| Formula | Space group | Theory | Remark | Formation energy from the elements [eV/atom] |
|---|---|---|---|---|
| TaWCN | Pmm2 | SevenNet-0 (machine-learned potential) | - | -0.4 |
| cubic ordered GaSb0.25As0.75 | P-43m | MACE-MPA-0 (machine-learned potential) | - | -0.3 |
| Zn2NCl | R3m | PET-OMAD-S+D3(BJ) (machine-learned potential) | - | -0.3 |
| SeS | C2 | MACE-MPA-0+D3(BJ) (machine-learned potential) | doubtful: it relaxed to a cell whose proportions differ from the given one's by over 8% | 0.0 |